When AlBiPAs (space group R3m) is calculated with GGA-PBEsol, the heat of formation is -0.03 eV per atom.